Calculated properties

## InGaSe2 (R3m), -2.4% biaxial strain in the (0001) plane
PBE+D3(BJ) results
lattice constant a: 3.803 Å
lattice constant c: 24.76 Å
density: 5.503 g/cm³
mean distance to the nearest neighbour: 2.550 Å
shortest distance from In to its first shell of neighbours: 2.614 Å
longest distance from In to its first shell of neighbours: 2.618 Å

## B3 AlSb, ε_[001] = -1.5%, uniaxial
GW (G₀W₀@PBE) results
theoretical band gap: 1.55 eV
measured: unstrained AlSb (F-43m): band gap 1.65 eV (indirect)

## ordered Ga₀.₅Al₀.₅Sb (R3m, No. 160)
RPBE+D3 results
volume: 29.7 Å³/atom

## GeSi2N4 (Pm), +1.2% biaxial strain in the (100) plane
DFT (PBE) results
mean electron mass: 0.40 m_e

## ordered Si₀.₆₂₅Ge₀.₃₇₅ (P-43m, No. 215), pressurized to 2 GPa
hybrid DFT (HSE06) results
theoretical smallest direct gap: 1.002 eV

## Sr2PbMgNb2O9 (P-3m1), at 15 GPa
DFT (PBE) results
change in volume: -8.545 %

## PbO, sheet, +2.4% uniaxial strain in its plane, at right angles to a shortest lattice vector
DFT (r2SCAN) results
transverse strain in the plane: -0.589 %

## AlCo₃ (Pm-3m, No. 221)
DFT (PBEsol) results
remark: doubtful: it includes the strain energy of another functional's geometry
energy of formation: -0.17 eV/atom